First-principles data

Calculations on an interstitial Br atom (Br_i) in Zr4MoC5 [R-3m, No. 166] with r²SCAN yield a change of the cell's net moment with one Br atom added of 0.00 μB.

Calculations on an interstitial Br atom (Br_i) in Ba2Nb5O9 [P4/mmm, No. 123] with r²SCAN yield a change of the cell's net moment with one Br atom added of 0.00 μB.

With r²SCAN, we obtain for an interstitial Br atom (Br_i) in CaAu3Ga3 [P21/m, No. 11] a change of the cell's net moment with one Br atom added of 0.00 μB.

Calculations on an interstitial Br atom (Br_i) in Hf3ZrN4 [P63/mmc, No. 194] with r²SCAN yield a change of the cell's net moment with one Br atom added of 0.00 μB.